First-principles data

excess Mo atom in non-crystalline MgSiO3, q = +4, ensemble mean over amorphous models, lowest-energy site in each; DFT-r2SCAN (remark: a learned potential made the glass); Bader partial charge of molybdenum 2.31 e; M_tot 2 Bohr magnetons